Q: What does HSEsol give for Mg5Se4S (Cmc21)?
A: The calculated E_gap is 3.63 eV.

Task: estimate the DFT-r2SCAN result for Ni20Si12N (P-31m) (no spin).
Answer: ρ 7.02 g/cm³, cohesive energy Ec 5.05 eV per atom and total density of states (TDOS) at EF 0.357 per eV per atom